L12 LaSn3 (Pm-3m), +2.25% uniaxial strain along [001], other dimensions held by r²SCAN (remark: without LO-TO splitting) → highest zone-center phonon 136 cm-1
Si2CGe (P3m1), +1.5% axial strain in the [1-100] direction by rev-vdW-DF2 → density of states within about 0.4 eV of the Fermi level 0.218 states/eV per atom
Fe2PtNi (I4/mmm) by EAM (force field) (remark: without LO-TO splitting) → highest zone-center phonon 269 cm-1
Ta3NbWMo3 (Cmm2), +1% biaxial strain in the (001) plane, other dimensions held by AM05 → density of states within about 0.2 eV of the Fermi level 0.685 states/eV per atom, energy relative to the unstrained cell 5.214 meV/atom, mean in-plane stress, positive in tension 5.181 GPa
HfZr3O8 (Pmmm) by PBE0 → calculated band gap 5.75 eV
Zn2SSe (R3m), -1.2% axial strain in the [0001] direction by PBE → energy relative to the unstrained cell 1.059 meV/atom, uniaxial stress, positive in tension -1.083 GPa
TaNbP2 (Pmm2) by PBE → volume 16.0 Å³/atom
Co2AlO4 spinel by PBE → largest spin moment on one atom 2.813 μB